With r2SCAN, we obtain for Be migration by the interstitial mechanism in NiSi2 (Fm-3m) (remark: not checked against measurements) a migration barrier (in all three dimensions) of 0.80 eV and a solution energy at the highest saddle (against bulk Be) of 3.68 eV.
Calculations on vacancy-mediated rhodium diffusion in trigonal V₂N (divanadium nitride) (P-31m) (V-site substitutional–vacancy pair, vacancy also on the V site) with RPBE on r2SCAN geometries (remark: not checked against measurements; activation energies built on it missed their lab check) yield a migration barrier (within the (001) plane) of 2.61 eV, a upper bound on the migration barrier (in all three dimensions) of 2.69 eV and a top of the highest hop in which the guest moves (above the lowest guest-vacancy pair) of 1.77 eV.
With r2SCAN, we obtain for vacancy-mediated osmium diffusion in hexagonal TiB₂ (titanium diboride) (P6/mmm) (substituting for Ti, as a complex with a vacant Ti site) (remark: not checked against measurements; activation energies built on it missed their lab check) a migration barrier (within the (001) plane) of 5.88 eV, a upper bound on the migration barrier (in all three dimensions) of 9.07 eV and a top of the highest hop in which the guest moves (above the lowest guest-vacancy pair) of 5.88 eV.
With PBEsol on r2SCAN geometries, we obtain for Ge migration by the vacancy mechanism in Ta2AlC (P63/mmc) (on Al's site, paired with a vacancy of Al) (remark: not checked against measurements; activation energies built on it missed their lab check) a migration barrier (within the (001) plane) of 0.74 eV and a top of the highest hop in which the guest moves (above the lowest guest-vacancy pair) of 0.48 eV.